First-principles data

compound; space group; method; calculated E_g [eV]
IrNi₃GeSi₃; R3, #146; PBEsol; 0.0
MgNiH3; Pm-3m; HSE06; 0.0